DFT results

Formula & Space group & Case & Theory & Remark & Result \\
\hline
substitutional Cr on the W site next to Se vacancy in freestanding 2H-WSe$_{2}$ monolayer & - & - & dielectric-dependent range-separated hybrid r2SCAN & - & stable charge state, max. 1 e; most negative stable charge state -1 e \\
alpha-quartz SiO2 & P3221 & Ge on Si's site next to S on O's site, charge 0, atom: O with 1 Si at 1.62 Å and 1 Ge at 1.74 Å, 1.7 Å from the defect & r²SCAN & - & ground-state Bader charge of O -1.45 e; change in O Bader charge relative to the perfect crystal 0.18 e \\
NaTaO$_{3}$ perovskite & - & (001) film at +3% biaxial strain, space group Cc, pseudocubic axes a ≤ b & GGA-PBEsol & the same calculation in PBEsol on the r2SCAN+rVV10 structure missed its lab check & optical relative permittivity parallel to a 4.85; clamped-ion permittivity along the b axis 4.85; clamped-ion dielectric constant in the c direction 5.02 \\
AlN(10-10) with coadsorbed NH$_{2}$ and H, one on each first-layer Al and N atom, respectively & - & N atom (in C2H7AlN; bonded to 2 H and Al; accepting 2 H bonds from N, donating an H bond to N) of the adsorbed product of the step N-AlEt2* + NH3 → N-AlEt(NH2)* + C2H6 (earlier: AlEt3 monomer binds at N-H and loses Et as C2H6), coverage 1.08 per nm² & r2SCAN ΔSCF on r2SCAN+rVV10 geometries & not checked against measurements; the product may have lower forms & nitrogen 1s core-electron binding energy shift (ΔCEBE) from N bonded to 3 H in gaseous NH$_{3}$ -3.83 eV; initial-state part of BE(N 1s) − BE(1s of N bonded to 3 H in NH$_{3}$ gas) -1.28 eV; final-state term of ΔBE(N 1s) vs. gas-phase NH$_{3}$ (reference N bonded to 3 H) -2.55 eV \\
the reaction Ti(C6H6)2(g) + Al(CH3)3(g) → TiAl(s) + 2 C6H6(g) + 3/4 C2H4(g) + 3/2 CH4(g) & - & - & optB88-vdW//rev-vdW-DF2 & this method missed its lab check, putting depositions too far uphill & electronic energy of reaction -0.88 eV; Gibbs reaction energy at 200 °C, all gases at 1 bar each -1.97 eV; Gibbs reaction energy at 300 °C, all gases at 1 bar each -2.20 eV; Gibbs reaction energy at 400 °C, all gases at 1 bar each -2.43 eV \\
gas-phase dissociation Hmmp → mmp + H & - & parent molecule: 1-methoxy-2-methyl-2-propanol, mmp: 1-methoxy-2-methyl-2-propoxyl radical & B2GP-PLYP-D3(BJ)//ωB97X-D3(BJ) & not checked against measurements & dissociation energy at 0 K 4.49 eV \\
amorphous ternary oxide containing indium and gallium in a mole ratio of 1 to 1 & - & Ga atom (bonded to 5 O at 1.83 to 2.20 Å), defect-free, quenched sample 3 & r²SCAN & such values missed their lab check; a learned potential made the glass & NQCC C_Q for Ga-71 -17.8 MHz; quadrupolar asymmetry parameter η$_{Q}$ 0.16 \\
bare W(110) & - & hexamethyldisilazane adsorbed, 1.13 nm² cell & r2SCAN+rVV10 & - & shortest N–W distance between the molecule and the surface (N in the molecule, W in the surface) 2.59 Å; shortest C–W distance between the molecule and the surface (C in the molecule, W in the surface) 2.65 Å; relative lengthening of the molecule's most elongated Si-N bond upon adsorption 4 %; net Bader charge of the adsorbed molecule -0.12 e \\
amorphous phase of In-Ga-Zn-O with 2:1:3 cation stoichiometry & - & Ga atom (neighbours O at 1.82, 1.86, 1.87 and 1.88 Å; nearest metal Ga at 2.74 Å), defect-free, quenched sample 1 & r²SCAN & not checked against measurements; a learned potential made the glass & Ga 1s XPS binding energy shift (initial-state approximation) referenced to the mean of all Ga sites in the defect-free film 0.09 eV \\
pristine (111) facet of Cu & - & ordered monolayer of the thiol C12H23F3S (R-SH → RS* + ½ H2, R = 12,12,12-trifluorododecyl), 3.04 molecules per nm², 1 per cell & optB88-vdW on rev-vdW-DF2 geometries & this kind of calculation missed its lab check; without the metal adatoms that real thiolates bind; such changes were mostly too negative; noisy by about 0.05 eV & coating-induced work function change -0.20 eV \\
amorphous ternary oxide containing gallium and zinc in a mole ratio of 1 to 2 & - & Zn atom (neighbours O at 2.01, 2.01 and 2.13 Å; nearest metal Ga at 2.68 Å; 3.33 Å from the defect) at an O vacancy holding one H (charge 0; as H on metal; the missing O was bonded to 2 Ga and 2 Zn; nearest metals Ga at 1.8 Å, Zn at 2.6 Å, Zn at 2.8 Å, Zn at 3.3 Å and Ga at 3.4 Å) & r²SCAN & a learned potential made the glass; this form is never the stable one in HSE06 & integrated s spin density within the atom's PAW sphere 0.057 electrons; α minus β p-electron population in the atom's PAW sphere 0.050 electrons; l = 2 spin population in the atom's PAW augmentation sphere 0.013 electrons \\
polar orthorhombic (Pca21) Hf0.5Zr0.5O2 with Ca on 3.12% of the cation sites and compensating vacancies on 1.56% of the O sites & - & (111) film at +3% biaxial strain, one quasi-random Zr16Hf15CaO63 cell & r2SCAN+rVV10 & - & calculated density 7.742 g/cc; effective frequency of the polar lattice vibrations 264 cm⁻¹ \\
amorphous InGaZnO4 & - & Zn atom (bonded to 5 O; 2.40 Å from the defect) at interstitial H (charge +1; as a hydroxyl; nearest metals Zn at 2.2 Å, Zn at 2.4 Å, Zn at 2.7 Å, In at 2.7 Å and In at 2.9 Å) & r²SCAN & such values missed their lab check; a learned potential made the glass & C_Q(⁶⁷Zn) 20.6 MHz; quadrupolar asymmetry parameter η$_{Q}$ 0.46 \\
the gas-phase ion-pair formation e⁻ + WH → W⁺ + H⁻ + e⁻ & - & - & r2SCAN-D4//ωB97X-D3(BJ) & not checked against measurements; includes a large, rough spin-orbit shift & thermochemical threshold at 0 K 10.04 eV \\
gaseous CH2FCH2 & - & name: 2-fluoroethyl radical & ωB97M-V//ωB97X-D3(BJ) & - & F 2p character of the excess-electron orbital in the fragmented anion 87 %; C 2p character of the excess-electron orbital in the fragmented anion 7 %; RMS orbital radius r$_{rms}$ of the additional electron in the fragmented negative ion 1.3 Å \\
bare α-Al$_{2}$O$_{3}$ (0001) substrate & - & surface O atom (bonded to 5 Al; 2.1 Å below the adsorbate-free surface's top heavy atom; one of 3 alike) beside reacted SiCl4 (split into Cl3Si (on Al and O) and Cl (on Al)), coverage 0.73 per nm² & r2SCAN+rVV10 & other products may be lower & shortest O–Al bond length 1.87 Å; longest O–Al bond 2.26 Å \\
monoclinic hafnia & P2$_{1}$/c & interstitial Mo, charge -1, spin 1/2, about C1 symmetry, nucleus: O with 3 Hf at 2.12 to 2.14 Å and 1 Mo at 2.14 Å, 2.14 Å from the atom with the most spin & r2SCAN on HSE06 geometries & in a test radical the isotropic part was over 25% off the all-electron value & Fermi contact hyperfine coupling a$_{iso}$ of ¹⁷O -8.06 MHz; ¹⁷O anisotropic HFCC A$_{aniso}$ (A∥ = A$_{iso}$ + 2A_aniso) -6.19 MHz \\
shorted PbTiO$_{3}$-based FeCAP (P4mm phase, (001) orientation) with Pt(001) electrodes & - & 17 cation planes thick, ending in TiO2, fcc Pt strained to fit the film, abrupt single-domain model & r2SCAN+rVV10 & not checked against measurements & P$_{⊥}$(mid-film)/P$_{⊥}$(bulk) 93 % \\
cubic Laves phase MgCu$_{2}$ & - & - & r²SCAN & not checked against measurements & (ħω_p)² 60.0 eV² \\
a-Ta$_{2}$O$_{5}$ with a surface OH coverage of 4.7 per nm² & - & reaction HfCp2Cl2 → Hf(C5H5)2Cl* + Cl* (HfCp2Cl2 = dichlorobis(cyclopentadienyl)hafnium), 1.27 nm² cell & r2SCAN+rVV10 & one patch of a glass that a learned potential made; the slab has a lower form & net Bader charge of the reacting Ta atom at the TS 2.98 e; net Bader charge of the reacting O atom at the TS -1.27 e; net Bader charge of the reacting Hf atom at the TS 2.30 e; net Bader charge of the reacting Cl atom at the TS -0.63 e \\
an extra Na atom in hydrogenated amorphous carbon (a-C:H) with 36% H & - & charge 0, mean over cells' lowest sites & r2SCAN+rVV10 on r2SCAN geometries & not checked against measurements; the glass is a bond-switching model; charge or spin leaves the guest in some cells & solution energy relative to bulk Na 0.31 eV; solution energy relative to a free Na atom -0.83 eV \\
aqueous cleavage of the Si-Sb bond of SiH2(OH)-SbH2 (a cluster model of antimony-doped silicon) by F⁻ & - & 3 further explicit waters, etchant at 1 mol/L, associative path & PBE0-D3(BJ)/SMD//B3LYP-D4 & this method missed its lab check; the change with temperature is unreliable & log10(k$_{Eyring}$/s⁻¹) per bond at 80 °C with 1 mol/L etchant 4.4 \\
clean (0001) surface of ruthenium & - & full inhibitor layer of p-toluidine (bound by toluidine → C7H8N* + ½ H2), 1.57 nm² cell, 1.9 molecules per nm² & r2SCAN+rVV10 & - & work function (WF) 3.59 eV \\
monoclinic zirconium dioxide & - & Au replacing Zr, with the pure elements as reservoirs & rev-vdW-DF2 with HSE06 band edges & not checked against measurements & formation energy with the Fermi level at midgap 11.01 eV; equilibrium charge state for a mid-gap Fermi level -1 e \\
isolated slab of 4 cation layers cleaved from bulk rutile TiO$_{2}$ (P42/mnm) along the (110) plane & - & 2×1 cell, with 4 HF taken up on each face per 38 Å² cell & LDA on r2SCAN+rVV10 geometries & not checked against measurements; some molecules are loosely bound and turn easily; sensitive to the arrangement of H & absolute vacuum-level difference between the two surfaces 0.00 eV \\
Si-Ge bond oxidation in SiGe (modeled as a Si(GeH$_{3}$)$_{3}$-GeH$_{3}$ cluster) by peracetic acid (PAA) in aqueous solution & - & 3 further explicit waters, etchant at 1 mol/L, one-step oxidation & LC-ωPBE-D3(BJ)/SMD//B3LYP-D4 & this method missed its lab check & ΔG(separated reactants → reactant complex) at 25 °C 18.2 kJ mol⁻¹; Gibbs energy of the transition state relative to the separated reactants (Si-O forms, Ge-O forms, Si-Ge breaks, O-O breaks and H transfer, 25 °C) 152.2 kJ/mol; relative Gibbs energy of the post-reaction complex (25 °C, separated reactants as zero) -375.9 kJ mol⁻¹ \\
gaseous tBuCHO & - & name: 2,2-dimethylpropanal & B2GP-PLYP-D3(BJ)//ωB97X-D3(BJ) & - & IE_v 9.76 eV; adiabatic ionization energy 9.38 eV \\
Si$_{3}$N$_{4}$ (silicon nitride) & - & PKA on the N sublattice, β-Si3N4 structure, on a threefold axis, bonded to 3 Si, 182-atom cell at 0 K, kicked about 3° off [11-20], 22° from pointing at a bonded neighbour, on a line that passes 0.2 Å from the N atom 4.8 Å ahead & r2SCAN molecular dynamics & - & peak kinetic energy of the most energetic secondary recoil for a primary recoil of 35.7 eV 13.6 eV \\
amorphous phase of In-Ga-Zn-O with 3:1:2 cation stoichiometry & - & Zn atom (bonded to 4 O; 2.68 Å from the defect) at an O vacancy (charge +2; the missing O was bonded to 1 In, 1 Ga and 2 Zn; nearest metals Zn at 2.3 Å, In at 2.7 Å, Zn at 2.7 Å, Ga at 2.9 Å and Ga at 3.3 Å) & LAK on r2SCAN geometries & such values missed their lab check; a learned potential made the glass; the sign means little, as η is near 1 & C_Q(⁶⁷Zn) -24.3 MHz \\
single cobalt adatom at an A-type step, with its square microfacet, on Al(111) & - & - & RPBE & the adatom is metastable, as it's lower once it enters or rearranges the surface & energy change on moving from the terrace to the foot of the step -1.291 eV \\
F on O's site in amorphous Ga2O3 & - & at an O site originally bonded to Ga at 1.86 Å, Ga at 1.89 Å, Ga at 1.96 Å, Fermi level at the conduction band minimum, against ½F2 and ½O2 & HSE06 & a learned potential made the glass; not checked against measurements; one site in one model & energy of formation for charge state +1 0.37 eV \\
HCl_ad → Cl_ad + H_ad on MoSi$_{2}$(112) (tetragonal, Si termination, preadsorbed F at 9.7 nm⁻²) & - & 1.24 nm² cell & rev-vdW-DF2 & this method missed its lab check on clean surfaces' barriers; the surface itself rearranges; the layer rearranges into a higher form than its reference, and a lower one may exist; may include a further rebuilding of the surface & E$_{a}$ of the reverse step, with the products adsorbed apart as the reference 1.11 eV \\